Q: What does LDA give for a sheet of CdBr2 in R-3m (3 layers)?
A: The energy of cleavage is 0.21 J m-2.

Q: What does BEEF-vdW give for the (11-20) face of PtNi3 in R-3m (5.2 Å slab) (remark: doubtful: it includes the strain energy of another functional's geometry)?
A: The specific surface energy is 1.98 J m-2.